Computed values

Task: estimate the vdW-DF2 result for P2Te2S in No. 166.
Answer: elastic modulus C33 28.44 GPa, elastic modulus C44 7.14 GPa, VRH Poisson's ratio 0.255, polycrystalline P-wave velocity 3.421 km/s, shear sound speed (polycrystalline) 1.963 km/s and Debye temperature from elastic constants 215.5 K

Task: estimate the rVV10 result for Ti2Mo2S5Te3 in No. 156.
Answer: elastic modulus C33 52.31 GPa, elastic modulus C44 8.37 GPa and VRH Poisson's ratio 0.333

Task: estimate the GGA-PBEsol result for BaZn2AlSn in No. 107.
Answer: elastic modulus C33 85.23 GPa, elastic modulus C44 22.04 GPa, intraband plasma frequency ω_p (isotropic average) 4.630 eV, Drude ħω_p (ab-plane component) 4.744 eV, ħω_p,c 4.393 eV and direction-averaged resistivity scaling figure of merit (ρ_0λ) 17.68 10⁻¹⁶ Ω m²

Q: What does GGA-PBEsol give for Hf2NiGa3 in No. 166?
A: The elastic modulus C33 is 283.9 GPa, the elastic modulus C44 is 81.15 GPa, the VRH Poisson's ratio is 0.261, the polycrystalline P-wave velocity is 4.802 km/s, the shear sound speed (polycrystalline) is 2.730 km/s and the Debye temperature from elastic constants is 362.7 K.

Task: estimate the GGA-PBEsol result for RbLiZrF6 in P312.
Answer: elastic modulus C33 33.17 GPa, elastic modulus C44 11.72 GPa, VRH Poisson's ratio 0.303, polycrystalline P-wave velocity 3.507 km/s, shear sound speed (polycrystalline) 1.865 km/s and Debye temperature from elastic constants 240.4 K

Q: What does GGA-PBEsol give for ordered PbSi0.5Ge1.5 in No. 156?
A: The elastic modulus C33 is 92.71 GPa, the elastic modulus C44 is 23.29 GPa, the VRH Poisson's ratio is 0.285, the polycrystalline P-wave velocity is 3.562 km/s, the shear sound speed (polycrystalline) is 1.954 km/s and the Debye temperature from elastic constants is 213.8 K.

Q: What does GGA-PBEsol give for KLiIn2Se4 in I-4?
A: The elastic modulus C33 is 15.29 GPa, the elastic modulus C44 is 10.80 GPa, the VRH Poisson's ratio is 0.360, the polycrystalline P-wave velocity is 2.617 km/s, the shear sound speed (polycrystalline) is 1.223 km/s and the Debye temperature from elastic constants is 133.5 K.

Task: estimate the rVV10 result for W2TiMoTe8 in No. 187.
Answer: elastic modulus C33 47.18 GPa, elastic modulus C44 13.99 GPa and VRH Poisson's ratio 0.255

Task: estimate the GGA-PBEsol result for CaMgAg in No. 107.
Answer: elastic modulus C33 48.73 GPa, elastic modulus C44 27.80 GPa, intraband plasma frequency ω_p (isotropic average) 5.247 eV, Drude ħω_p (ab-plane component) 5.370 eV, ħω_p,c 4.993 eV and direction-averaged resistivity scaling figure of merit (ρ_0λ) 13.74 10⁻¹⁶ Ω m²

Q: What does HSE06 give for ScHfN in No. 187?
A: The elastic modulus C33 is 254.9 GPa, the elastic modulus C44 is 57.83 GPa, the VRH Poisson's ratio is 0.231, the polycrystalline P-wave velocity is 5.522 km/s, the shear sound speed (polycrystalline) is 3.266 km/s and the Debye temperature from elastic constants is 432.4 K.

Task: estimate the GGA-PBEsol result for Nb4Cr in No. 87.
Answer: elastic modulus C33 272.5 GPa, elastic modulus C44 10.26 GPa, VRH Poisson's ratio 0.441, polycrystalline P-wave velocity 5.085 km/s, shear sound speed (polycrystalline) 1.650 km/s and Debye temperature from elastic constants 220.6 K

Task: estimate the BLYP result for Rh2In2Sn in P-3m1.
Answer: elastic modulus C33 135.8 GPa, elastic modulus C44 33.48 GPa, VRH Poisson's ratio 0.337, polycrystalline P-wave velocity 3.793 km/s, shear sound speed (polycrystalline) 1.880 km/s and Debye temperature from elastic constants 226.2 K

Q: What does rVV10 give for TaW3Se7Te in No. 156?
A: The elastic modulus C33 is 57.81 GPa, the elastic modulus C44 is 13.27 GPa and the VRH Poisson's ratio is 0.244.

Task: estimate the GGA-PBEsol result for LaCd2HgSi in I4mm.
Answer: elastic modulus C33 123.8 GPa, elastic modulus C44 49.57 GPa, VRH Poisson's ratio 0.272, polycrystalline P-wave velocity 3.889 km/s, shear sound speed (polycrystalline) 2.177 km/s and Debye temperature from elastic constants 255.3 K

Q: What does HSE06 give for Sc3Te2Se in No. 164?
A: The elastic modulus C33 is 105.3 GPa, the elastic modulus C44 is 54.06 GPa, the VRH Poisson's ratio is 0.291, the polycrystalline P-wave velocity is 4.669 km/s, the shear sound speed (polycrystalline) is 2.535 km/s and the Debye temperature from elastic constants is 294.3 K.

Task: estimate the GGA-PBEsol result for Ca2IrZnC in No. 123.
Answer: elastic modulus C33 420.0 GPa, elastic modulus C44 30.12 GPa, VRH Poisson's ratio 0.261, polycrystalline P-wave velocity 4.900 km/s, shear sound speed (polycrystalline) 2.785 km/s and Debye temperature from elastic constants 343.5 K